First-principles data

Compound; Symmetry; Theory; Sizes of the largest moments within atomic spheres (O) [μB]
SnScBa2O6; No. 225; HSE; 0.18